First-principles data

1. BeO$_9$Si$_4$ (Aem2): a search for surface states (r2SCAN) calculated energy depth to which empty surface states extend into the bandgap 0.23 eV, calculated energy by which filled surface states extend into the bandgap 0.78 eV, calculated part of the energy gap E$_g$ taken up by surface states 1.01 eV